DFT results

## RbZn2BO3Br2 (R32), Hg substituting for Zn, 1 in 8
r2SCAN meta-GGA results
substitution energy: 2.8 eV

## CoSnTi4 (P4/mcc), Sn-site Cd (Cd_Sn), 1 in 4
SevenNet-l3i5 (machine-learned potential) results
substitution energy: 0.2 eV

## O6Sc2SrTi (Pmn2_1), Sr-site Na (Na_Sr), 1 in 4
SevenNet-0+D3(BJ) (machine-learned potential) results
substitution energy: 3.3 eV

## Pd3Se (Cmcm), Se-site N (N_Se), 1 in 8
HSE06 hybrid DFT results
substitution energy: 3.7 eV

## PSSe2Y4 (P2/m), S-site Br (Br_S), 1 in 4
BEEF-vdW results
substitution energy: 2.3 eV

## NbIr (P4/mmm), Ag substituting for Nb, 1 in 16
r2SCAN meta-GGA results
substitution energy: 1.9 eV

## TiAu2Al (Fm-3m), Ag substituting for Au, 1 in 16
r2SCAN meta-GGA results
substitution energy: 0.6 eV

## Al8Hf3Ti (R3m), Ti-site Nb (Nb_Ti), 1 in 4
OFR2 results
remark: doubtful: it includes the strain energy of another functional's geometry
substitution energy: 0.2 eV

## AlMgRhZr (F-43m), Al-site Si (Si_Al), 1 in 8
GGA-PBEsol results
substitution energy: 0.5 eV

## CuOSeY (P4/nmm), Cu-site Pd (Pd_Cu), 1 in 8
GGA-PBEsol results
substitution energy: 0.4 eV

## lithium hexafluoroplumbate(IV) (R3), Li-site Mn (Mn_Li) (site 1 of 2), 1 in 8
r2SCAN meta-GGA results
substitution energy: 0.2 eV

## InNiY (P31m), Y-site Ti (Ti_Y), 1 in 9
r2SCAN meta-GGA results
substitution energy: 1.0 eV

## AgGaSc (P31m), Ag-site Cu (Cu_Ag) (next to 3 Ga and 6 Sc), 1 in 9
MACE-MPA-0 (machine-learned potential) results
substitution energy: -0.1 eV

## Al4As3InP2 (I-4m2), In-site Zn (Zn_In), 1 in 5
GGA-PBEsol results
substitution energy: 0.5 eV

## CLa2MgMn (P4/mmm), C-site Ge (Ge_C), 1 in 6
BEEF-vdW results
remark: doubtful: it includes the strain energy of another functional's geometry
substitution energy: 0.6 eV

## B2Ca3Pd9Sn (P-3m1), Ca-site Na (Na_Ca) (12-fold site), 1 in 6
mBEEF results
remark: doubtful: it includes the strain energy of another functional's geometry
substitution energy: 1.5 eV